DFT results

Crystal  Space group  System  Theory  Remark  Result
monoclinic HfO2  P21/c  N on O's site, on the O site with 3 Hf neighbours at a mean 2.08 Å, net spin 0 μB at charge +1 and 1 μB at charge 0  DD-r²SCAN  one charge is never the lowest (negative U); a lower electronic state was found; one vibration describes it poorly; the carrier changes its orbital on the way; from an extrapolated curve; such barriers missed their lab check, and real ones can be far lower  electron capture barrier Eb (classical, CCD, initial charge state q = +1) 0.00 eV
wurtzite GaN  P63mc  interstitial Rh, net spin 1 μB at charge 0 and 0 μB at charge -1, in a metastable form at charge 0  r2SCAN  such barriers missed their lab check, and real ones can be far lower  electron capture barrier Eb (classical, CCD, initial charge state q = 0) 0.01 eV; ΔEb for e⁻ capture (Marcus), initial charge state 0 0.01 eV; activation barrier for capture of a hole at charge -1, Marcus model 1.01 eV
α-quartz SiO2  P3221  Cd on Si's site, net spin 1 μB at charge +1 and 0 μB at charge 0  HSE06  it has rearranged away from the named sites; the same atoms are lower as another defect; such barriers missed their lab check, and real ones can be far lower  classical hole-capture energy barrier from the crossing of the configuration-coordinate curves, initial charge 0 0.03 eV; activation barrier for capture of a hole at charge 0, Marcus model 0.00 eV
Si  -  Sb_Si–Au_Si center, total spin moment of 2 μB in the 0 charge state and 1 μB in the -1 charge state  HISS  the spin is unsure; from an extrapolated curve; such barriers missed their lab check, and real ones can be far lower  electron capture barrier Eb (classical, CCD, initial charge state q = 0) 0.15 eV; classical hole-capture energy barrier from the crossing of the configuration-coordinate curves, initial charge -1 0.80 eV
β-Si3N4  P63/m  interstitial H, net spin 1 μB at charge 0 and 0 μB at charge -1, in a metastable form at charge -1  r2SCAN  one charge is never the lowest (negative U); one vibration describes it poorly; from an extrapolated curve; such barriers missed their lab check, and real ones can be far lower  classical hole-capture energy barrier from the crossing of the configuration-coordinate curves, initial charge -1 0.06 eV
GaInO4Zn  P2/m  V_O–Al_Zn center, ordered cations, at the O site with nearest neighbours 3 In + 1 Zn (d_avg = 2.12 Å), spin moment 0 μB in the +3 charge state and 1 μB in the +2 charge state  HSE06  one charge is never the lowest (negative U); the pair isn't bound at some charges; such barriers missed their lab check, and real ones can be far lower  classical hole-capture energy barrier from the crossing of the configuration-coordinate curves, initial charge +2 0.58 eV
beta-Ga2O3  C2/m  Cu on Ga's site, on the Ga site with 6 O neighbours at a mean 2.00 Å, net spin 3 μB at charge +1 and 2 μB at charge 0  DD-r²SCAN  the carrier changes its orbital on the way; from an extrapolated curve; such barriers missed their lab check, and real ones can be far lower  electron capture barrier Eb (classical, CCD, initial charge state q = +1) 1.86 eV
4H-CSi  P63mc  V_Si–B_Si center, Si(h)–Si(h) pair, M = 1 μB (q = 0), M = 0 μB (q = -1)  HISS  the same atoms are lower as another defect; may be a broken-symmetry spin state; the spin is unsure; from an extrapolated curve; such barriers missed their lab check, and real ones can be far lower  electron capture barrier Eb (classical, CCD, initial charge state q = 0) 0.35 eV; classical hole-capture energy barrier from the crossing of the configuration-coordinate curves, initial charge -1 0.37 eV